Simulation summary

BiSrCs (space group P4/nmm) by DFT-r2SCAN -> r2SCAN high-frequency relative permittivity 6.02
AlLiSi2As4 (space group I-4) by DFT-r2SCAN -> r2SCAN high-frequency relative permittivity 9.40
BaGeSi (space group P21/m) by DFT-r2SCAN -> r2SCAN high-frequency relative permittivity 10.90
LuHfHO3 (space group R3m) by DFT-r2SCAN -> r2SCAN high-frequency relative permittivity 4.79
InAlSe3 (space group Cm) by DFT-r2SCAN -> r2SCAN high-frequency relative permittivity 6.19
Cd4CeSr4LiAs7 (space group R3m) by DFT-r2SCAN -> r2SCAN high-frequency relative permittivity 11.45
LaFe6Pd2TlSb24 (space group R-3) by DFT-r2SCAN -> r2SCAN high-frequency relative permittivity 32.21
BeSiAs2 (space group Pmc21) by DFT-r2SCAN -> r2SCAN high-frequency relative permittivity 9.62
SnP2Se3S3 (space group R3) by DFT-r2SCAN -> r2SCAN high-frequency relative permittivity 7.41
SnTiF6 (space group P1) by DFT-r2SCAN -> r2SCAN high-frequency relative permittivity 2.89
AlLiSi3C4 (space group Pmn21) by DFT-r2SCAN -> r2SCAN high-frequency relative permittivity 6.86
RuFe3S8 (space group R-3) by DFT-r2SCAN -> r2SCAN high-frequency relative permittivity 14.98
α-Al2S3 (space group P61) by DFT-r2SCAN -> r2SCAN high-frequency relative permittivity 4.48
Ta2NaKO6 (space group Fm-3m) by DFT-r2SCAN -> r2SCAN high-frequency relative permittivity 4.78
LiTaO2 (space group R3m) by DFT-r2SCAN -> r2SCAN high-frequency relative permittivity 7.27
ZrV2O7 (space group C2/c) by DFT-r2SCAN -> r2SCAN high-frequency relative permittivity 3.33